crystal	case	method	CQ(⁶⁹Ga) [MHz]	site spin magnetisation (Voronoi-cell integration) [electrons]
wurtzite gallium(III) nitride	palladium-on-gallium substitution (Pd_Ga), charge 0, spin 3/2, about C3v symmetry, nucleus: Ga with 4 N at 1.95 to 1.96 Å, 5.18 Å from the atom with the most spin	PBEsol on HSE06 geometries	3.14	0.001